Calculated properties

r²SCAN+U predicts that La3CuO6 (P2/m) has a mass density of 6.43 g/cm³ and an energy above the convex hull of competing phases of 8 meV per atom.
vdW-DF-cx gives ScCa2O3 (#71) an E_f of -3.09 eV atom⁻¹.
DFT (r2SCAN) gives LiAg2Cd (Pmmn) an E_f of -0.17 eV atom⁻¹.
DD-RSH-CAM with spin-orbit coupling predicts that Mg2GeO4 (#12) has an offset of the lowest direct gap above the band gap calculated with DD-RSH-CAM of 0.28 eV.
DFT (r2SCAN) gives cubic Laves phase Al2Gd a mass density of 5.72 g/cm³, an energy above the convex hull of competing phases of -102 meV per atom, a cohesive energy per atom of 4.30 eV atom⁻¹ and an electronic DOS g(EF) of 0.34 per eV per atom. In experiments on it, the density is 5.689 g/cm³ (X-ray density).
DFT (r2SCAN) gives PdBaSi3 (#107) a hyperbolic window width ΔE of 0.00 eV, a CIELAB chroma C*ab of 3, a L* of 73, a color coordinate a* of 1, a b* component in CIE L*a*b* color space of -3 and a minimum principal-axis plasma energy ħω_p,min of 3.64 eV.
r²SCAN, harmonic predicts that TlSe-type TlInS2 (I4/mcm) has a r2SCAN frequency of the lowest optical mode at Γ (negative values denote imaginary frequencies) of -6 cm^-1, a highest zone-centre mode frequency from r²SCAN, neglecting LO–TO splitting of 337 cm^-1, a r2SCAN frequency of the softest cell-doubling mode (imaginary shown as negative) of -6 cm^-1, a max. imag. phonon freq. (r2SCAN, listed as negative, 0 if none) of -6 cm^-1 and a highest frequency in the r²SCAN phonon dispersion of 337 cm^-1.
Meep, on r²SCAN+U with the gap of HSE06 predicts that V3NaO7 (#5) has a 193 nm extinction ratio as a wire-grid polarizer of 34.1 dB and a wire grid polarizer transmission (193 nm) of 29 %.
r²SCAN+rVV10 predicts that the (11-20) surface of wurtzite LaN (P63mc) has a surface energy γ of 0.98 J m-2.
DFT (r2SCAN) gives Au3PbO6 (#12) a mass density of 10.07 g/cm³, an energy above the convex hull of competing phases of 49 meV per atom and a cohesive energy per atom of 3.41 eV atom⁻¹.
DFT (r2SCAN) gives GaPd4La2Ge3 (#115) a cell volume per atom of 19.4 Å3/atom.
DFT (r2SCAN) predicts that YLiB (#63) has an E_f of -0.29 eV atom⁻¹.